Simulation summary

r²SCAN gives the Y4Zr3O12 (111) surface in P-1, No. 2 (remark: on (111), O next to Y, H to O) an energy of H2O fragments coadsorbed on neighboring sites, in the trial's functional of -0.89 eV.
r²SCAN gives the gadolinium manganite (100) surface in Pnma, No. 62 (remark: on (100), O next to Gd and Mn, H to O) an energy of H2O fragments coadsorbed on neighboring sites, in the trial's functional of -1.54 eV.